DFT results

Task: estimate the DFT-r2SCAN result for the (11-20) face of NiAg4Sn4 in P-6m2 (spin polarisation off).
Answer: γ_surf 0.73 J/m^2

Q: What does DFT-r2SCAN give for Ag3CdAl2 in P-6m2?
A: The formation energy per atom is -0.04 eV per atom.